According to r²SCAN, trigonal TaTl2Cl6 in P-3m1 has a ΔHf of -1.37 eV atom⁻¹.
According to HSE, monoclinic Sr2Ta2O7 (strontium pyrotantalate) in C2/m has a ΔHf of -3.11 eV atom⁻¹.